Simulation summary

Formula  Space group  System  Functional  Remark  Result
copper indium telluride (CuInTe2)  R3m  -  HSE06  doubtful: it includes the strain energy of another functional's geometry  energy relative to the I-42d structure 53.66 meV/atom
SnGe11  C222  -1.5% biaxial strain in the (010) plane  r2SCAN  -  lattice constant a 5.667 Å; lattice constant b 17.43 Å; lattice constant c 5.667 Å; density 5.444 g/cm³; mean distance to the nearest neighbour 2.461 Å; shortest distance from Ge to its first shell of neighbours 2.447 Å
Mg4Sn3GeAs8  P1  +1% uniaxial strain along [001]  LC-ωPBE  -  calculated smallest direct gap 5.805 eV
zirconium molybdenum tin selenide (ZrMo2SnSe8)  P2/m  4 GPa  r2SCAN+rVV10  -  lattice constant a 6.169 Å; lattice constant b 3.545 Å; lattice constant c 11.75 Å; density 6.681 g/cm³; mean distance to the nearest neighbour 2.602 Å